Simulation summary

crystal	space group	case	functional	defect formation energy [eV]
Mo3NbAs6	Cm	neutral interstitial boron atom (B_i), 30-atom cell, from the pure elements	r²SCAN	0.53
Ti3B2	P4/mbm	neutral boron vacancy (VB), 30-atom cell, B-rich	r2SCAN+rVV10	2.99
Ti3Nb2C5	R-3m	neutral carbon vacancy (VC) (site 3 of 3), 40-atom cell, from the pure elements	GGA-PBEsol	0.73
Ti2Mn2Co2GaAl	P-4m2	neutral Co-on-Ti antisite (site 2 of 2), 32-atom cell, from the pure elements	SevenNet-l3i5 (machine-learned potential)	1.13